DFT results

crystal; system; functional; remark; desorption energy of the gaseous product [eV]
silanol-terminated SiO2(101) in the α-cristobalite structure, α_OH = 4.9 OH/nm² (single silanols only); "reaction O-SiMe3* + ZrCp(NMe2)3 → O-Zr(C5H5)(NMe2)2* + SiMe3(NMe2) (inhibitor's displacement; following O-H* + SiMe3(NMe2) → O-SiMe3* + HNMe2; the grafted Si is bonded to one O of the surface), 1.63 nm² surface cell"; rev-vdW-DF2//r²SCAN+rVV10; "not checked against measurements; includes a rearrangement after desorption"; -1.08